Computed values

- BaCaMo2O8 (space group No. 82): r²SCAN50 computed Eg 8.4 eV